DFT results

Compound	Space group	System	experiment	Theory	Remark	Result
Ag<sub>8</sub>Al<sub>8</sub>TeS<sub>15</sub>	C2, monoclinic	-	-	r²SCAN	-	calculated band gap 2.2 eV
CuPO3	R-3	(10-11) surface	-	r²SCAN	-	ionization potential 5.7 eV
Ag<sub>2</sub>P<sub>3</sub>	C2/m, monoclinic	-	-	r²SCAN	-	binding energy of a hydrogen-like donor 21.5 meV; orbital radius of a hydrogen-like donor 21.5 Å; static permittivity that screens a point charge 15.0
Cs2LiPSe4	Fddd	-	-	r²SCAN	-	formation energy -1.0 eV/atom
YSbSe<sub>3</sub>	Pnma, orthorhombic	-	-	r2SCAN+D4	-	volume 26 Å³/atom
MnGa<sub>11</sub>Se<sub>30</sub>	P1, triclinic	-	-	r2SCAN+rVV10	-	formation energy -0.5 eV/atom
MgB<sub>9</sub>N	R-3m, rhombohedral	(20-25) surface plane	-	r²SCAN	-	surface energy 3.1 J/m2
USnTe<sub>4</sub>	Imm2, orthorhombic	(0 0 1) surface plane	-	r2SCAN+rVV10	perhaps lowered by a distortion	surface energy 0.2 J/m2
Bi<sub>2</sub>TeO<sub>6</sub>	Cmce, orthorhombic	-	-	G0W0@r2SCAN, before the exciton	-	calculated band gap by G0W0, before the exciton 3.47 eV
BaMg<sub>2</sub>Si<sub>2</sub>O<sub>7</sub>	Cmcm, orthorhombic	-	-	G0W0@r2SCAN	-	calculated band gap by G0W0 7.56 eV
Ti3SnO8	Cmmm	-	-	derived from HSE06, and from the study of self-trapping (r2SCAN, with the carrier's self-interaction removed), with any spin-orbit correction	-	calculated band gap, with any spin-orbit shift, less the depth of the self-trapped electron's level 2.53 eV
GaTi<sub>3</sub>N<sub>2</sub>	P6<sub>3</sub>/mmc, hexagonal	-	-	r²SCAN	-	surface energy of the lowest termination of the easiest face at the N-rich limit 1.69 J/m²; work function of the lowest termination of the easiest face at the N-rich limit 3.56 eV
Yb<sub>2</sub>Zn<sub>17</sub>	R-3m, rhombohedral	(0001) surface plane	-	r²SCAN	on the YbZn3 side of (0001), next to Yb and Zn	energy of CH4's fragments side by side in r2SCAN 0.06 eV
Mg<sub>3</sub>ZnTe<sub>4</sub>	P-43m, cubic	(1 1 0) surface plane	-	r²SCAN	-	adsorption energy of whole H2 in r2SCAN -0.20 eV
Zr<sub>6</sub>Co<sub>7</sub>Al<sub>16</sub>	Fm-3m, cubic	(3 1 1) surface plane	-	r²SCAN	-	surface energy 2.2 J/m2
alpha-magnesium nitride	-	-	-	r2SCAN+rVV10	-	volume 12 Å³/atom
RbNbO3	C2/m	(110) surface	-	the study of adsorption in HSE06 (starting from r2SCAN's structures)	-	adsorption energy of H by HSE06 0.63 eV
Ag<sub>5</sub>SbS<sub>4</sub>	Cmc2<sub>1</sub>, orthorhombic	-	density 6.25 g/cm³ (stephanite, orthorhombic)	r²SCAN	-	density 6.17 g/cm³; energy above competing phases 8 meV/atom; cohesive energy 3.05 eV/atom
strontium gallium tantalate	I4/m, tetragonal	-	-	HSE	-	calculated band gap 5.7 eV
InAl<sub>3</sub>As<sub>4</sub>	P-43m, cubic	-	-	r2SCAN with spin-orbit coupling	-	split-off energy of the valence edge in r2SCAN 0.312 eV; spin splitting at the valence edge in r2SCAN 0.000 meV; spin splitting at the conduction edge in r2SCAN 0.000 meV; valley splitting of the valence edge in r2SCAN 0.000 meV
Co3Ir	Pm-3m	(211) surface	-	r²SCAN	-	work function 4.7 eV
LiFePO4	Pnma	(101) surface	-	r2SCAN+rVV10	-	semilocal electron affinity 1.80 eV; semilocal ionisation energy 3.14 eV
Ag2Br3	R-3c	-	-	r²SCAN	the magnetic order is undecided	largest atomic moment 0.16 μB; magnetisation 0.07 T; size of the spin polarisation at Fermi level 25 %; lead of parallel spins over the best other order 3 meV per magnetic atom
Mo<sub>4</sub>FeB<sub>3</sub>	I4/mcm, tetragonal	-	-	r²SCAN	-	calculated band gap 0.0 eV
barium nickel tantalate	P-3m1, trigonal	(01-12) surface plane	-	r²SCAN	-	surface energy 1.0 J/m2
LaIr<sub>2</sub>Zn<sub>2</sub>	I4/mmm, tetragonal	-	-	r²SCAN	-	magnetic moment 0.0 μB/atom
praseodymium stannate pyrochlore	-	-	-	HSE	4f levels left out	calculated band gap 4.5 eV
LiIrO<sub>4</sub>	P2<sub>1</sub>/c, monoclinic	-	-	r²SCAN	-	volume 10 Å³/atom
U2ScNi9	R3m	-	-	r²SCAN	-	spin polarisation of the current, negative for the minority spin 0.00 %; lowest plasma frequency of any direction 1.02 eV; highest plasma frequency of any direction 1.07 eV; resistivity times mean free path 43.0 10⁻¹⁶ Ω m²; resistivity times mean free path, along the best axis 41.1 10⁻¹⁶ Ω m²; resistivity times mean free path, along the worst axis 47.5 10⁻¹⁶ Ω m²
LiBC	P63/mmc	-	-	the study of doping limits (r2SCAN, against HSE06's band edges)	-	n-type doping limit below the conduction-band bottom -0.995 eV; p-type doping limit above the valence-band top -0.62 eV
Nb4GaC2	Cmcm	dilute Pt solute	-	r²SCAN	-	heat of solution of Pt -0.66 eV; heat of solution of Pt at saturation 0.53 eV; change of volume by one atom of Pt 2.7 Å³
1T-platinum ditelluride	-	orbitals: Pt Te	-	r2SCAN+D4	-	exfoliation energy 23.2 meV/Å²; share of Pt s at the top of a free layer's filled states 0.00 %; share of Pt d at the top of a free layer's filled states 0.00 %; share of Te s at the top of a free layer's filled states 0.00 %; share of Te p at the top of a free layer's filled states 97 %; share of Pt s at the bottom of a free layer's empty states 1 %